Calculated properties

Q: What does r2SCAN+rVV10 give for an N atom (bonded to H and 2 C, and to Ru of the surface) of intact adsorbed HNEtMe on Ru(0001) surface with a 1/4 ML p(2×2) oxygen adlayer in hcp hollow sites (coverage 0.99 × 10¹⁴ cm⁻²)?
A: The N-H bond distance is 1.02 Å, the shortest N–C bond is 1.48 Å, the maximum bond distance r$_{max}$(N–C) is 1.49 Å, the bond length between adsorbate N and surface Ru is 2.28 Å and the height relative to the topmost heavy atom of the surface before adsorption is 1.1 Å.

Q: What does LAK on r2SCAN geometries give for an O atom (bonded to 3 Zn; to 4 Zn without the defect; 3.01 Å from the defect) at an O vacancy (charge +2; the missing O was bonded to 1 Ga and 2 Zn; nearest metals Ga at 1.9 Å, Zn at 2.6 Å, Zn at 3.0 Å, Ga at 3.0 Å and Zn at 3.6 Å) in amorphous GaZnO_x (Ga/Zn = 1/2) (remark: such values missed their lab check; a learned potential made the glass)?
A: The oxygen-17 quadrupolar coupling C_Q is 2.83 MHz.

Task: estimate the transition-state theory with Eckart tunneling on PW6B95-D3(BJ)//ωB97X-D3(BJ) result for the gas-phase reaction SiHCl(NH$_{2}$)$_{2}$ + NH$_{3}$ → SiH(NH$_{2}$)$_{3}$ + HCl (remark: the same calculation in ωB97M-V missed its lab check on rates).
Answer: log₁₀ of the second-order rate constant (cm³ molecule⁻¹ s⁻¹) in the infinite-pressure limit at 100 °C -18.2, log₁₀ of the second-order rate constant (cm³ molecule⁻¹ s⁻¹) in the infinite-pressure limit at 200 °C -17.4, log₁₀ of the second-order rate constant (cm³ molecule⁻¹ s⁻¹) in the infinite-pressure limit at 300 °C -16.9 and log₁₀ of the second-order rate constant (cm³ molecule⁻¹ s⁻¹) in the infinite-pressure limit at 400 °C -16.5

Task: estimate the r2SCAN+rVV10 result for a substrate-free HfO$_{2}$ film 6 cation layers thick, cut parallel to the (001) plane of the monoclinic P21/c crystal (2×1 cell, bare, 1 Y_Hf + 1 H_i per 53 Å² cell, dopants in the outermost cation layer) (remark: not checked against measurements).
Answer: average bond-vector change from doping in cation layer 1, counting from the doped side 0.24 Å, average bond-vector change from doping in cation layer 2, counting from the doped side 0.07 Å, average bond-vector change from doping in cation layer 3, counting from the doped side 0.03 Å, average bond-vector change from doping in cation layer 4, counting from the doped side 0.01 Å, average bond-vector change from doping in cation layer 5, counting from the doped side 0.01 Å and average bond-vector change from doping in cation layer 6, counting from the doped side 0.01 Å

Q: What does HSE06-D3(BJ)//r2SCAN+rVV10 give for a neutral B atom on Ga's site in pristine GaAs(001) c(4×4)β (surface cell area 1.28 nm²) (remark: r2SCAN+rVV10 missed its lab check)?
A: The segregation energy, atomic layer 9 → atomic layer 3 (negative values favor segregation) is -0.85 eV, the energy change on moving the solute from the ninth to the fifth atomic layer (negative if favourable) is -0.08 eV and the segregation energy, atomic layer 9 → atomic layer 7 (negative values favor segregation) is -0.09 eV.

Task: estimate the r²SCAN result for InSb (space group F-43m) doped with 9.0×10²⁰ cm⁻³ S occupying 6.25% of the Sb sublattice (periodic impurities in the neutral charge state, lattice vectors from r2SCAN+rVV10 before doping) (remark: the same calculation in HSE06 missed its lab check).
Answer: change in optical m* on switching on spin-orbit coupling for the pristine host in the rigid-band approximation (RBA) at the same n-type carrier density 1 %

Task: estimate the PBEsol on r2SCAN geometries result for an P atom inserted into amorphous MoN (optimized from starting points in the largest free-volume pockets, avg. over sites) (remark: not checked against measurements; a learned potential made the glass).
Answer: solution energy referenced to bulk P 0.01 eV

Task: estimate the r2SCAN-D4//rev-vdW-DF2 result for solid Mn(C5H5)(C3F4)(CO)2 (C3F4 has SMILES FC(F)=C=C(F)F) (crystal of discrete molecules packed in P$\bar{1}$, 2 f.u. in the primitive cell) (remark: the same calculation in rev-vdW-DF2 missed its lab check on differences between like compounds).
Answer: sublimation energy at 0 K without ZPE 91.6 kJ mol⁻¹, enthalpy of sublimation at 298 K 86.2 kJ mol⁻¹ and D4 dispersion contribution to the static sublimation energy 48.5 kJ mol⁻¹

Q: What does ωB97M-V//ωB97X-D3(BJ) give for the gas-phase ligand-exchange reaction Cu(acac)2 + BCl$_{3}$ → Cu(acac)Cl + BCl$_{2}$OC(CH$_{3}$)(CHC(CH$_{3}$)(O)) (acac: acetylacetonate) (remark: not checked against measurements)?
A: The ΔH$_{r}$(T = 298 K) is -79.1 kJ mol⁻¹, the ΔG$_{r}$ at 1 bar and 100 °C is -84.9 kJ mol⁻¹, the ΔG$_{r}$ at 1 bar and 200 °C is -86.4 kJ mol⁻¹, the ΔG$_{r}$ at 1 bar and 300 °C is -87.8 kJ mol⁻¹ and the ΔG$_{r}$ at 1 bar and 400 °C is -89.2 kJ mol⁻¹.

Q: What does LAK with a full core hole on r2SCAN geometries give for an O atom (neighbours Ga at 1.83 Å (which has 4 O), Zn at 2.00 Å (4 O), In at 2.06 Å (5 O)) in a-InGaZnO$_{4}$ (low density, 4.75 g/cc) (quenched structure 7, no defects, broadening of 1 eV, energy axis shifted so the ZnO peak matches experiment) (remark: such values missed their lab check; a learned potential made the glass)?
A: The O K-edge absorption threshold (taken at a cross-section of 0.25 Mb) is 531.93 eV, the O K-edge XAS centroid (528–548 eV) is 538.34 eV and the photon energy at the only peak of the oxygen K-edge X-ray absorption spectrum is 535.0 eV.

Q: What does r2SCAN+rVV10 give for the band of the antisymmetric Si-C stretch of CH3 bonded to Si (mixed with the rock of CH3 bonded to Si; one mode per cell) at the reacting site after the step SiMe3(NMe2) → SiMe3* + NMe2* on bare α-quartz SiO2(0001), closed by siloxane bridges (1.4 nm² cell) (remark: the product may have lower forms)?
A: The mean internuclear distance r of the bonds taking part in the stretch is 1.862 Å, the bond-parallel Cartesian force constant k$_{∥}$ between the two bonded atoms is 15.1 eV/Å² and the relative weight of the specified vibration in the band is 50 %.

Q: What does r2SCAN+rVV10 on rev-vdW-DF2 geometries give for an ordered monolayer of the thiol C12H10S (R-SH → RS* + H*, R = biphenyl-4-yl, H* on a surface anion) on uncovered (110) surface of TiO$_{2}$ with the rutile structure (remark: this kind of calculation missed its lab check; sensitive to the slab's thickness; at one density or more, not every molecule is bonded to the surface; at one density or more, protons moved, so the layer isn't quite the equation's product)?
A: The optimal packing density among 2.61, 3.49 and 5.23 (lowest energy per molecule) is 2.61 molecules/nm².

Q: What does HSE06 ΔSCF on r2SCAN geometries give for an O atom (of a hydroxyl; neighbours Ga at 1.91 Å (which has 4 O), In at 2.23 Å (6 O); H at 0.995 Å; 1.0 Å from the defect) at interstitial H (charge -1; as a hydroxyl; nearest metals Ga at 2.3 Å, In at 2.7 Å, In at 2.8 Å, In at 2.9 Å and In at 3.1 Å) in amorphous InGaO_x (In/Ga = 3/1) (remark: a learned potential made the glass; metals trap two of the electrons, and in HSE06 such forms are almost never as stable as charge +1; includes a lasting rearrangement of the glass; without the cell's charged background, about 0.2 eV higher per unit of positive charge)?
A: The ΔBE(O 1s) relative to the O mean in the defect-free film is 0.59 eV.

Task: estimate the PBEsol ΔSCF on r2SCAN+rVV10 geometries result for an S atom (bonded to 2 H, and to Hf of the surface; donating an H bond to O) of intact adsorbed H2S on bare monoclinic HfO2(001) (coverage 0.95 per nm²) (remark: not checked against measurements; the surface is metastable, as it has a lower form; at best metastable, as a reacted form is lower).
Answer: S 2p3/2 CLS relative to S coordinated to 2 H in an isolated H$_{2}$S molecule -0.79 eV

Q: What does CCSD(T)//ωB97X-D3(BJ) give for non-attaching electron-impact ion-pair formation Zr(allyl)Cl$_{3}$ → ZrCl$_{3}$⁻ + allyl⁺ in the gas phase (remark: not checked against measurements; a ground state's spin is unsure)?
A: The 0 K thermochemical threshold energy is 9.42 eV.

Task: estimate the DD-r2SCAN result for Al on Si's site next to B on Si's site in diamond cubic Si (Fd-3m) (net spin 1 μB at charge -1 and 0 μB at charge -2) (remark: the pair isn't bound at some charges; such barriers missed their lab check, and real ones can be far lower).
Answer: classical electron-capture energy barrier from the crossing of the configuration-coordinate curves, initial charge -1 0.33 eV

Task: estimate the DD-PBE0 on HSE06 geometries result for Pt on Al's site in alpha-Al2O3 (R-3c) (charge 0, spin 1/2, about C1 symmetry, nucleus: O with 3 Al at 1.86 to 2.04 Å and 1 Pt at 2.03 Å, 2.03 Å from the atom with the most spin).
Answer: isotropic hyperfine parameter a for ¹⁷O -16.6 MHz, anisotropic ¹⁷O hyperfine coupling constant b (A∥ = a + 2b) -3.96 MHz, electric quadrupole interaction constant eQV_zz/h of O-17 -4.34 MHz and net unpaired spin inside the atomic Voronoi polyhedron 0.017 electrons

Task: estimate the r2SCAN ΔSCF result for a Zn atom (neighbours O at 1.97, 2.00 and 2.00 Å; H at 1.57 Å; nearest metal Ga at 2.70 Å; 1.57 Å from the defect) at an O vacancy holding one H (charge -1; as H on metal; the missing O was bonded to 1 Ga and 3 Zn; nearest metals Zn at 1.7 Å, Ga at 1.7 Å, Zn at 1.8 Å, Zn at 2.1 Å and Zn at 3.7 Å) in amorphous GaZnO_x (Ga/Zn = 1/1) (remark: not checked against measurements; a learned potential made the glass; it may ionize in a larger cell; metals trap two of the electrons; without the cell's charged background, about 0.2 eV higher per unit of positive charge).
Answer: ΔBE(Zn 2p) relative to the Zn mean in the defect-free film -0.11 eV

Q: What does r2SCAN ΔSCF give for an O atom (neighbours Ga at 1.82 Å (which has 4 O), Ga at 1.89 Å (5 O), Ga at 1.99 Å (5 O); 2.56 Å from the defect) at interstitial H (charge -1; as H on metal; nearest metals Ga at 1.5 Å, Ga at 2.5 Å, Ga at 3.0 Å, Ga at 3.1 Å and Ga at 3.3 Å) in amorphous InGaO_x (In/Ga = 1/2) (remark: not checked against measurements; a learned potential made the glass; usually not the lowest form at this charge; without the cell's charged background, about 0.2 eV higher per unit of positive charge)?
A: The ΔBE(O 1s) relative to the O mean in the defect-free film is -0.27 eV.

Task: estimate the ωB97X-D3(BJ) result for the gas-phase ligand exchange Ti(N(CH3)2)3Cp + AlCl3 → Ti(N(CH3)2)2CpCl + Al(N(CH3)2)Cl2.
Answer: ΔS‡ (298 K, 1 bar, singlet path, vs. separated reactants) -224.8 J/(mol K) and ΔZPE‡ (singlet, relative to separated reactants) 11.5 kJ mol⁻¹

Task: estimate the RPBE on r2SCAN+rVV10 geometries result for a shorted metal-ferroelectric-metal structure of Pca2_1 Hf$_{0.5}$Zr$_{0.5}$O$_{2}$(001) with Ti-terminated TiN(111) as top and bottom electrodes (8 cation planes thick, ordered alloy, rock-salt TiN strained to fit the film, abrupt single-domain model, polarization counted from cubic fluorite, with Ta in place of all the outermost cations and 1/2 O added for each outermost cation at its top interface, polarized away from the top interface) (remark: the same calculation in HSE06 missed its lab check; the film became distorted at an interface).
Answer: Schottky barrier for electrons Φ$_{Bn}$ (P away from the contact) 1.16 eV, electron injection barrier at the electrode to which the polarization points 0.30 eV, hole SBH at the interface on the tail side of the polarization vector 2.96 eV and hole barrier height for polarization directed toward the interface 3.82 eV

Q: What does harmonic transition-state theory on RPBE//rev-vdW-DF2 give for the reaction SiH3CH3* → SiH2CH3* + H* on Si-terminated IrSi(011) (axes b < a < c) precovered with 8.9 CH3 per nm² (1.57 nm² surface supercell) (remark: the layer has a lower arrangement that the search missed; counts from the reactant's rearranged layer; the top may be too high, as its layer is in a higher form than the reactant's)?
A: The log10 of the reverse rate constant in s⁻¹ at 300 °C, per site at unit coverages is -10.0 and the log10 of the reactive uptake coefficient at 300 °C, excluding site blocking by the layer is -31.4.

Q: What does optB88-vdW//rev-vdW-DF2 give for the reaction Rh(CH2CHCHCH2)(Cp)* → Rh(Cp)* + CH2CHCHCH2* on Rh(111) precovered with 12.7 H per nm² (1.57 nm² surface supercell) (remark: the same calculation in rev-vdW-DF2 missed its lab check on clean surfaces' barriers; no saddle was found on the path)?
A: The maximum energy along the proposed reaction path, relative to the gas-phase reactant is -0.48 eV.

Task: estimate the ωB97M-V/SMD//B3LYP-D4 result for the first intermediate in the aqueous cleavage of the Si-Sb bond of Si(OH)3-SbH2 (a cluster model of antimony-doped silicon) by HF2⁻ (3 further explicit waters, etchant at 1 mol/L, associative path; at this point: adduct).
Answer: Wiberg bond order (WBO) of the silicon–antimony bond to the leaving group 0.86, IAO partial charge of the central Si 1.55 e, IAO partial charge of the leaving antimony atom 0.05 e and Si-F Wiberg bond order (new bond) 0.42